DFT results

1. titanium trialuminide (TiAl3) in I4/mmm, Ag-on-Ti substitution: RPBE on r2SCAN geometries (remark: not checked against measurements) solution energy of Ag relative to bulk Ag and bulk Ti 1.98 eV
2. single interstitial Zn atom in a-Al2SiO5, charge 0, mean over cells' lowest sites: DD-PBE0 on r2SCAN geometries (remark: not checked against measurements; a learned potential made the glass) solution energy referenced to the isolated Zn atom 0.57 eV